First-principles data

Formula & Space group & Case & Theory & Remark & Strain normal to the (0001) plane [%] \\
\hline
Au5Sn & R32 & (0001)-plane biaxial strain: -1.5% & r2SCAN & doubtful: the k-mesh, or the interpolation on it, may be too coarse & 1.866 \\
MgZnTe2 & P3m1 & (0001)-plane biaxial strain: +2.4% & PBEsol & - & -1.657 \\
Nb5MoN6 & P-6m2 & (0001)-plane biaxial strain: -1.6% & PBEsol & - & 0.765 \\
Fe3Co3S8 & R-3m & (0001)-plane biaxial strain: +3% & PBE & doubtful & -2.602 \\